compound, symmetry, system, method, remark, result
tetragonal strontium titanate, "I4/mcm, tetragonal", "copper atom occupying a titanium lattice site, charge -1, spin 1, about C1 symmetry, nucleus: Ti with 6 O at 1.87 to 2.04 Å, 3.85 Å from the atom with the most spin, mean of 3 alike", DD-PBE0 on HSE06 geometries, not checked against measurements; some of the distortion may be the host's own, nuclear quadrupole coupling constant C_Q of ⁴⁷Ti 3.45 MHz
bare CoSi2(111) slab whose topmost trilayer is Si–Co–Si, -, "C atom (bonded to 3 H and C) of intact adsorbed acetic acid, coverage 0.91 per nm²", r²SCAN+rVV10, "at best metastable, as a reacted form is lower", carbon–hydrogen bond length 1.09 angstrom; C–C bond length 1.48 angstrom; perpendicular height above the outermost heavy atom of the adsorbate-free substrate 4.1 angstrom
"amorphous multicomponent oxide with In, Ga and Zn cations in a mole ratio of 10:1:1", -, "In atom (bonded to 4 O; 3.08 Å from the defect) at an O vacancy holding one H (charge +1; as H on metal; the missing O was bonded to 3 In; nearest metals In at 2.0 Å, In at 2.3 Å, In at 2.4 Å, In at 3.1 Å and In at 3.6 Å)", LAK on r²SCAN geometries, "such values missed their lab check, which had only other elements; a learned potential made the glass", nuclear quadrupole interaction constant C_Q(¹¹⁵In) 163 MHz
a free-standing (112) film of 8 cation layers cut from tetragonal (P42/nmc) Hf0.5Zr0.5O2, -, "indexed on a 3.6 × 3.6 × 5.2 Å cell, Hf and Zr in alternate planes, with 1 × (O replaced by 2 F) on each face per 37 Å² cell", PBEsol on r²SCAN+rVV10 geometries, "not checked against measurements; the film left that phase as it relaxed, and what it became depends on the search; rough, as the bare film leaves this phase", "formation energy of the F-substituted slab from the clean slab and HF with loss of H2O, per O replaced by 2 F (negative if favourable) -2.889 eV"
amorphous SiO2 surface with an OH density of 4.1 nm⁻², -, "reaction O-H* + Mo(cht)(CO)3 → O-Mo(CO)3(cht·H)* (Mo(cht)(CO)3 = tricarbonyl(cycloheptatriene)molybdenum) at a full inhibitor layer of (dimethylamino)trimethylsilane (bound by SiMe3(NMe2) + H* → SiC3H9* + C2H7N; 2.8 per nm²), less one molecule per cell,, 1.45 nm² cell", HSE06-D3(BJ)//r²SCAN+rVV10, "not checked against measurements; from a constrained structure, not a true saddle; one patch of a glass that a learned potential made; the slab has a lower form", "ΔE_TS (vs. separated reactants) 0.79 eV; activation barrier from the adsorbed state 1.62 eV; ΔE_TS, inhibited minus uninhibited surface, each at its best site 0.81 eV"
BN, F-43m, "in tension along [110], other stresses relaxed", r²SCAN, -, volume change at 1% tensile strain 0.8 %; volume change at 2.5% tensile strain 2.0 %; volume change at 5% tensile strain 3.9 %; volume change at 7.5% tensile strain 5.8 %; volume change at 10% tensile strain 7.7 %; volume change at 12.5% tensile strain 9.6 %
"Cl-doped SnO2 (P42/mnm, 1.04% of O sites substituted, 5.7×10²⁰ cm⁻³)", -, "periodic array of neutral dopants, at the undoped r2SCAN lattice, site symmetry mm2", r²SCAN, "not checked against measurements; another form is close in energy, and other methods may prefer it", "SOC-induced change in E_F − E_CBM (undoped host, rigid-band approximation, same electron concentration) -0.001 eV"
gas-phase dissociative electron attachment e⁻ + In(allyl)Me → In(allyl) + CH3⁻, -, -, PBE0-D3(BJ)//ωB97X-D3(BJ), not checked against measurements; a structure keeps a stray imaginary mode, thermochemical onset at 0 K 0.91 eV